DFT results

According to r2SCAN meta-GGA, Ca migration by the interstitial mechanism in wurtzite GaN [P63mc] (path: the lowest for long-range travel within one plane, charge +2) (remark: not checked against measurements) has a diffusion barrier at -1.5% volume change under isotropic (hydrostatic) strain of 1.319 eV, a diffusion barrier at +1.5% volume change under isotropic (hydrostatic) strain of 1.256 eV, an E_m at -2% biaxial (001) in-plane strain of 0.807 eV, an E_m at +2% biaxial (001) in-plane strain of 1.704 eV, an activation energy for migration in the most favorable orientation, uniaxially stressed along [100] to -1% strain of 1.207 eV and an activation energy for migration in the most favorable orientation, uniaxially stressed along [100] to +1% strain of 1.358 eV.